When the titanium copper nitride Ti$_2$CuN [Cmcm, orthorhombic] is calculated with DFT-HSE06, the calculated band gap E$_g$ is 0.0 eV.

We ran r2SCAN+rVV10 on As1 In3 P2 [Cc, monoclinic] and found that its calculated band gap E$_g$ is 0.7 eV.

When In4S5 [C2/m] is calculated with DD-RSH-CAM with spin-orbit coupling, the calculated band gap E$_g$ is 2.4 eV. Experiment gives In4S5 (phase not stated) a band gap of 0.9 eV (single crystal, 293 K, p-type, from half-maximum of long-wavelength photoresponse edge, photoconductivity spectral edge).

When CuPt2S4 [P2/m] is calculated with DFT-HSE06, the calculated band gap E$_g$ is 1.0 eV.